Calculated properties

Crystal; Space group; System; Functional; Cell volume per atom [Å3/atom]
SrB6; Pm-3m; -2.25% uniaxial strain along [110]; PBEsol; 10.3
ScAuAl; P-62c; +1.6% biaxial strain in the (10-10) plane; PBEsol; 18.4
Mo4Co2NiAg; Pmm2; -; SevenNet-0 (machine-learned potential); 14.0
C8H5ClP4; P-1; -; r2SCAN+D3(BJ); 13.7
CBr3F; Pnma; -; PET-OMAD-S+D3(BJ) (machine-learned potential); 24.1
MgIr2Sn2; Pmmn; -; PBEsol; 18.6
ordered CuGa0.5Al0.5S2; Ama2; -; r2SCAN; 18.5
Tl2GeSe3; P-1; -0.75% biaxial strain in the (001) plane; PBEsol; 27.9